{"formula": "H-passivated Ge(001)-(2×1)", "case": "reaction GeH3SiH3(g) + H* → GeH3* + SiH4(g) (exchange with a surface group; the two bonds swap partners) at a surface Sn atom next to Ge, in-plane supercell area 2.56 nm²", "xc": "r2SCAN+rVV10", "remark": "not checked against measurements; the path's product lies well above the lowest", "reaction energy from separated reactants to separated products [eV]": 0.57, "reaction energy to the adsorbed product state, referenced to the separated reactants, before desorption [eV]": 0.42, "E_des of the gaseous product [eV]": 0.15}